Computed values

* B6BaF2O24Si3Y6 (P3m1): HSE06 electronic permittivity 3.09, refractive index 1.76, birefringence 0.034, reflectance below the gap 0.075, electronic polarisability 45.0 Å³ per formula unit
* BaCl2Cu2O6Te2 (P2_1): HSE06 electronic permittivity 3.74, refractive index 1.93, birefringence 0.024, reflectance below the gap 0.101, electronic polarisability 26.1 Å³ per formula unit
* Fe3F8·2H2O (P-1): r2SCAN+U and HSE06 electronic permittivity 2.50, ionic permittivity 4.30, refractive index 1.58, birefringence 0.091, reflectance below the gap 0.051, electronic polarisability 14.7 Å³ per formula unit
* AgF3Zn (Pm-3m): r2SCAN electronic permittivity 2.85, refractive index 1.69, birefringence 0.000, reflectance below the gap 0.066, electronic polarisability 5.76 Å³ per formula unit, highest polar longitudinal frequency 528 cm-1
* Sr4Hf3O10 (Cmce): HSE06 electronic permittivity 3.75, refractive index 1.94, birefringence 0.018, reflectance below the gap 0.102, electronic polarisability 27.8 Å³ per formula unit
* Sc2(CN2)3 (scandium carbodiimide) (R-3c): r2SCAN electronic permittivity 4.33, ionic permittivity 6.90, refractive index 2.08, birefringence 0.713, reflectance below the gap 0.123, electronic polarisability 18.6 Å³ per formula unit
* Bi2FePtZr2 (I-42d): HSE06 electronic permittivity 18.6, refractive index 4.32, birefringence 0.033, reflectance below the gap 0.389, electronic polarisability 26.2 Å³ per formula unit
* KNaSiF6 (sodium potassium fluorosilicate) (Pnma): r2SCAN (remark: has imaginary modes) electronic permittivity 1.82, refractive index 1.35, birefringence 0.004, reflectance below the gap 0.022, electronic polarisability 6.20 Å³ per formula unit, highest polar longitudinal frequency 826 cm-1
* B21H18K (C2): r2SCAN electronic permittivity 2.98, ionic permittivity 1.70, refractive index 1.73, birefringence 0.144, reflectance below the gap 0.071, electronic polarisability 35.8 Å³ per formula unit
* Sr6HoSc(BO3)6 (R-3): r2SCAN electronic permittivity 3.09, ionic permittivity 8.00, refractive index 1.76, birefringence 0.029, reflectance below the gap 0.075, electronic polarisability 39.2 Å³ per formula unit
* BaO12Sr3Ti4 (P4/mmm): HSE06 electronic permittivity 5.15, refractive index 2.27, birefringence 0.001, reflectance below the gap 0.151, electronic polarisability 33.6 Å³ per formula unit
* ZrW2O8 (zirconium tungstate) (Pmn2_1): HSE06 electronic permittivity 3.14, refractive index 1.77, birefringence 0.032, reflectance below the gap 0.077, electronic polarisability 19.8 Å³ per formula unit
* H-lanthanum orthoborate: HSE06 electronic permittivity 3.31, refractive index 1.82, birefringence 0.139, reflectance below the gap 0.084, electronic polarisability 6.68 Å³ per formula unit [experiment: LaBO3 (Pnma): refractive index 1.882 (at 589 nm, greatest principal value)]
* Na4P2Se6 (Cmce): HSE06 electronic permittivity 4.70, refractive index 2.17, birefringence 0.105, reflectance below the gap 0.136, electronic polarisability 40.4 Å³ per formula unit
* CuFeO7P2 (P1): PBEsol+U electronic permittivity 4.39, ionic permittivity 9.38, refractive index 2.10, birefringence 0.055, reflectance below the gap 0.125, electronic polarisability 15.2 Å³ per formula unit
* Mg6O8Pd (Fm-3m): r2SCAN electronic permittivity 3.61, ionic permittivity 5.17, refractive index 1.90, birefringence 0.000, reflectance below the gap 0.096, electronic polarisability 16.6 Å³ per formula unit
* Ag2BaGeS4 (I-42m): HSE06 electronic permittivity 5.59, refractive index 2.37, birefringence 0.189, reflectance below the gap 0.165, electronic polarisability 27.4 Å³ per formula unit
* PdGeF6 (R-3): HSE06 electronic permittivity 2.44, refractive index 1.56, birefringence 0.025, reflectance below the gap 0.048, electronic polarisability 7.73 Å³ per formula unit
* Sr4Al6O12(SO4) (strontium sulphoaluminate) (I-43m): r2SCAN (remark: has imaginary modes) electronic permittivity 2.52, refractive index 1.59, birefringence 0.000, reflectance below the gap 0.052, electronic polarisability 32.7 Å³ per formula unit, highest polar longitudinal frequency 1143 cm-1
* Cs4CaNi3F12 (R-3m): r2SCAN+U and HSE06 electronic permittivity 2.34, ionic permittivity 4.07, refractive index 1.53, birefringence 0.011, reflectance below the gap 0.044, electronic polarisability 24.7 Å³ per formula unit
* Ga2In6O8Pd (Fm-3m): HSE06 electronic permittivity 6.09, refractive index 2.47, birefringence 0.000, reflectance below the gap 0.179, electronic polarisability 37.7 Å³ per formula unit
* langasite-type Ga5HfLa3O14: r2SCAN electronic permittivity 3.83, refractive index 1.96, birefringence 0.023, reflectance below the gap 0.105, electronic polarisability 35.7 Å³ per formula unit, highest polar longitudinal frequency 747 cm-1
* IrSbSe4 (C2/m): r2SCAN and r2SCAN+rVV10 electronic permittivity 13.4, ionic permittivity 4.35, refractive index 3.65, birefringence 0.873, reflectance below the gap 0.325, electronic polarisability 27.5 Å³ per formula unit
* BaOSeZn (Cmcm): HSE06 electronic permittivity 4.95, refractive index 2.22, birefringence 0.171, reflectance below the gap 0.144, electronic polarisability 11.4 Å³ per formula unit